Simulation summary

compound	case	theory	remark	binding energy of the solute–V_Zr pair at neighbouring sites (positive = bound) [eV]	Q − Q_self for the vacancy hop, with Zr as the self-diffusing atom (barrier difference less binding) [eV]
antimony in place of an zirconium atom in amorphous ZrB₂	average over sites	PBEsol on r2SCAN geometries	not checked against measurements; a learned potential made the glass; some hops differ from the host atom's; sites were chosen for an easy hop of the host's atom	0.41	-1.03